{"formula": "BaY2Ag3", "case": "thin film exposing the (110) face, thickness: approx. 8 Å, indexing: ordered cell, substitution: Ca for outermost Ba", "xc": "DFT-HSE06", "density of states within about 0.2 eV of the Fermi energy [states/eV per atom]": 0.725}
{"formula": "PdNi2Au3Sn6(10-10) slab", "sg": "P-3m1, #164", "case": "t_film = 10.7 Å", "xc": "DFT-HSE06", "density of states within about 0.2 eV of the Fermi energy [states/eV per atom]": 0.392}
{"formula": "Mo2ReS5Te", "sg": "Cm, #8", "case": "freestanding sheet, number of layers: 2", "xc": "HSE06+D3(BJ)", "density of states within about 0.2 eV of the Fermi energy [states/eV per atom]": 0.264}
{"formula": "BaPt4Al4", "case": "(101) film, about 8 Å thick (on the ordered crystal's own axes), with Ga for the outermost Al", "xc": "DFT (LDA)", "density of states within about 0.2 eV of the Fermi energy [states/eV per atom]": 0.414}